DFT results

crystal & symmetry & case & method & remark & result \\
\hline
AgAl2Co & I-4m2 & - & DFT-PBEsol & - & DOS within ~0.4 eV of EF 0.486 states/eV per atom \\
Mg14SiZn & P-6m2 & neutral Mg vacancy (next to 10 Mg and 2 Si), 32-atom cell & r2SCAN+rVV10 & - & DOS within ~0.4 eV of EF 0.380 states/eV per atom \\
AgCa2Pd3Sb4 & P-4m2 & neutral Sb vacancy (site 1 of 3), 30-atom cell & DFT-HSE06 & - & DOS within ~0.4 eV of EF 0.355 states/eV per atom \\
η2-AlCu & - & Ge incorporated on the Cu sublattice (site 3 of 3), 1 in 15 & DFT-r2SCAN & - & DOS within ~0.4 eV of EF 0.233 states/eV per atom \\
Sc2Zn2Sn & P4/mbm & neutral Sn vacancy, 30-atom cell & DFT (LDA) & - & DOS within ~0.4 eV of EF 0.640 states/eV per atom \\
Ti5Si3 & P63/mcm & Li substituting for Ti (15-fold site), 1 in 20 & DFT-PBEsol & - & DOS within ~0.4 eV of EF 0.681 states/eV per atom \\
Cu2Ru3TaTi4 & Cm & neutral Ti-on-Ru antisite (next to 3 Ta and 5 Ti), 30-atom cell & r2SCAN+SOC & - & DOS within ~0.4 eV of EF 0.753 states/eV per atom \\
A15 AlMo3 & - & Fe incorporated on the Mo sublattice, 4.17% Fe & DFT-r2SCAN & - & DOS within ~0.4 eV of EF 0.490 states/eV per atom \\
Ge2HfTi2 & P4/mbm & neutral C at an interstitial site, 30-atom cell & DFT-PBEsol & - & DOS within ~0.4 eV of EF 0.631 states/eV per atom \\
LiFePb2O6 & R3 & - & HLE17 & - & DOS within ~0.4 eV of EF 0.032 states/eV per atom; spin polarization P close to the Fermi level 97.49 %; highest spin moment of any atom 3.993 μ_B \\
Rh15Ir2Pt19 & Cm & close pair & r2SCAN+SOC & - & DOS within ~0.4 eV of EF 1.426 states/eV per atom \\
F5Pd2 & P-1 & neutral F vacancy (site 3 of 5), 28-atom cell & DFT-HSE06 & doubtful: the result may owe much to the strain of another method's geometry & DOS within ~0.4 eV of EF 0.187 states/eV per atom \\